First-principles data

Within r2SCAN+rVV10, HfCl4 adsorbed on a full inhibitor layer of (3-aminopropyl)triethoxysilane (bound by APTES → SiC9H22NO3* + H*; 1.7 per nm²), less one molecule per cell, on amorphous Si3N4 surface with 4.3 NH2 nm⁻² and 4.3 NH nm⁻² (lateral cell area: 1.16 nm²) (remark: one patch of a glass that a learned potential made; the slab has a lower form) is found to have a d(Hf_ads–N_surf), shortest of 2.43 Å, a shortest Hf–N distance between the molecule and an inhibitor (Hf in the molecule, N in the inhibitor) of 2.43 Å, a Hf height of the precursor above the pristine layer's top heavy atom of -5.0 Å and a net Bader charge of the adsorbed molecule of -0.22 e.